Task: estimate the r2SCAN result for Y-doped, O-deficient tetragonal HfO<sub>2</sub> (P42/nmc) with Y on 6.25% of cation sites and compensating vacancies on 1.56% of O sites (clamped to the polar phase's (001) plane at -1% biaxial strain, in its own lowest orientation, one quasi-random Hf30Y2O63 cell) (remark: not checked against measurements; the tetragonal cell is distorted, and is tetragonal only on average).
Answer: mean electronic dielectric constant 4.66

Task: estimate the transition-state theory on r2SCAN+rVV10 result for the reaction [C8H17O3P]H* + RuO4 → [C8H17O3P]ORuO2(OH)* at a full inhibitor layer of octylphosphonic acid (bound by OctPO3H2 + OH* → PC8H18O3* + H2O; 4.1 per nm²), less one molecule per cell, on a-SiO<sub>2</sub> (4.1 OH/nm²) (1.45 nm² cell, gas at 10 Pa) (remark: not checked against measurements; an unconfirmed saddle; one patch of a glass that a learned potential made; the reference layer relaxed to a lower form; the slab has a lower form; with estimated vibrations).
Answer: common logarithm of the net per-site reaction rate in s⁻¹ at 150 °C, competition from other reactions ignored -7.5, common logarithm of the net per-site reaction rate in s⁻¹ at 250 °C, competition from other reactions ignored -5.9 and common logarithm of the net per-site reaction rate in s⁻¹ at 350 °C, competition from other reactions ignored -4.9

Task: estimate the dielectric-dependent range-separated hybrid r2SCAN result for interstitial cobalt within the layer of free-standing single-layer 2H-WS<sub>2</sub> (remark: a further charge may be stable).
Answer: q<sub>max</sub> (stable charge states) 2 e and lower limit of the stable charge-state range 0.00 e

Q: What does r2SCAN+rVV10 give for one Li atom on free-standing pristine monolayer 1T-HfS2 (where it lands, in a periodic sheet of 48 atoms) (remark: the spin state depends on the k-mesh)?
A: The top filled electronic level, measured from the vacuum level on the side where the atom sits is -4.70 eV and the lowest unoccupied eigenvalue aligned to the electrostatic vacuum potential on the atom's side is -4.63 eV.

Q: What does B2GP-PLYP-D3(BJ)//ωB97X-D3(BJ) give for the gas-phase ion-pair formation e⁻ + GeCl3(StBu) → GeCl2(StBu)⁺ + Cl⁻ + e⁻ (remark: not checked against measurements)?
A: The 0 K thermochemical limit for the reaction is 7.54 eV.

Q: What does rev-vdW-DF2//r2SCAN+rVV10 give for the removal of one surface atom as AlBr3(g) on aluminum (110) surface, bare before adsorption, with 4.4 × 10¹⁴ Br atoms/cm² adsorbed (0.90 nm² cell) (remark: not checked against measurements; an upper bound)?
A: The ΔE<sub>rem</sub> (minimum over sites found, any ligands supplied by the surface) is 1.75 eV.

Q: What does transition-state theory on r2SCAN+rVV10 give for the reaction Mo(NtBu)2(NMe2)2 → Mo(NtBu)(NMe2)2* + NtBu* (Mo(NtBu)2(NMe2)2 = bis(tert-butylimido)bis(dimethylamido)molybdenum) on clean C54-TiSi<sub>2</sub>(001) (1.57 nm² cell, gas at 10 Pa) (remark: this method missed its lab check on sticking probabilities; a lower path may exist; includes a rearrangement of the surface; other bonds change too; the adsorbed molecule has a nearly broken bond; the slab has a lower form; with estimated vibrations)?
A: The common logarithm of the net per-site reaction rate in s⁻¹ at 150 °C, competition from other reactions ignored is 4.2, the common logarithm of the net per-site reaction rate in s⁻¹ at 250 °C, competition from other reactions ignored is 4.1, the common logarithm of the net per-site reaction rate in s⁻¹ at 350 °C, competition from other reactions ignored is 4.1 and the common logarithm of the net per-site reaction rate in s⁻¹ at 450 °C, competition from other reactions ignored is 4.0.

Q: What does r2SCAN+rVV10 give for tricarbonyl(trimethylenemethane)ruthenium adsorbed on a full inhibitor layer of ethanol (bound by EtOH → C2H5O* + ½ H2; 5.7 per nm²) on bare Ru(0001) (1.57 nm² cell) (remark: not checked against measurements; it binds more strongly between the inhibitors)?
A: The adsorption energy of the intact molecule, negative when bound is -0.47 eV.

Q: What does r2SCAN give for an O atom (bonded to 3 In and 1 Ga at 1.93 to 2.20 Å) in amorphous multicomponent oxide with In, Ga and Zn cations in a mole ratio of 4:1:1 (defect-free, quenched sample 3) (remark: such values missed their lab check; a learned potential made the glass)?
A: The C_Q(¹⁷O) is 3.11 MHz and the asymmetry parameter η of the electric field gradient tensor is 0.69.

Task: estimate the HSE06 ΔSCF on r2SCAN geometries result for an O atom (of a hydroxyl; neighbours Zn at 2.12 Å (which has 4 O), In at 2.29 Å (5 O), In at 2.60 Å (6 O); H at 0.986 Å; 0.99 Å from the defect) at interstitial H (charge +1; as a hydroxyl; nearest metals Zn at 2.6 Å, Zn at 2.6 Å, In at 2.8 Å, In at 2.9 Å and Ga at 3.2 Å) in a-InGaZnO<sub>4</sub> (low density, 5.24 g/cc) (remark: a learned potential made the glass; without the cell's charged background, about 0.2 eV higher per unit of positive charge).
Answer: O 1s BE shift vs. mean O BE of the defect-free film 0.45 eV

Q: What does r2SCAN+rVV10//rev-vdW-DF2 give for Mo(NH<sub>2</sub>)F<sub>6</sub>* → Mo(NH<sub>2</sub>)F<sub>5</sub>* + F* on the Mo/N-terminated β-Mo<sub>2</sub>N(001) surface (remark: this method puts whole depositions too far uphill; may include the slab's own magnetism)?
A: The reaction energy at infinite separation of the adsorbed species is -1.08 eV.

Task: estimate the detailed balance with unit sticking on RPBE//rev-vdW-DF2 result for MoOI<sub>3</sub>* on the Si-terminated hexagonal MoSi<sub>2</sub>(10-11) surface (remark: the same calculation in rev-vdW-DF2 missed its lab check on binding energies; the surface itself rearranges).
Answer: desorption rate constant at 200 °C, log10(k/s⁻¹) 3.0, desorption rate constant at 300 °C, log10(k/s⁻¹) 5.8 and desorption rate constant at 400 °C, log10(k/s⁻¹) 7.8